[DFT (PBEsol)] Mn5Co3Ni6 in #8 (remark: doubtful): total magnetic moment per atom = 0.16 Bohr magnetons per atom
[DFT (PBEsol)] Y4Ge3 in #220, at 1.5 GPa: average volume per atom = 23.4 Å³/atom